DFT results

At the r2SCAN level, Sr2ScInS5 [Cmc21] shows a wavenumber of the most intense infrared band of 211 cm⁻¹, an intensity of the strongest infrared line of 499 km/mol, a total infrared absorption intensity of 4099 km/mol and a highest polar LO phonon frequency of 378 cm⁻¹.

According to r2SCAN, Sr2ZrSnO6 [P21/c] has a wavenumber of the most intense infrared band of 581 cm⁻¹, an intensity of the strongest infrared line of 1161 km/mol, a total infrared absorption intensity of 9673 km/mol and a highest polar LO phonon frequency of 728 cm⁻¹.

At the r2SCAN level, SrGe2O5 [#2] shows a wavenumber of the most intense infrared band of 709 cm⁻¹, an intensity of the strongest infrared line of 899 km/mol, a total infrared absorption intensity of 5575 km/mol and a highest polar LO phonon frequency of 831 cm⁻¹.

According to r2SCAN+rVV10 and HSE06, Ag(NO3)2 [#14] has a wavenumber of the most intense infrared band of 1209 cm⁻¹, an intensity of the strongest infrared line of 4188 km/mol, a total infrared absorption intensity of 7822 km/mol and a highest polar LO phonon frequency of 1529 cm⁻¹.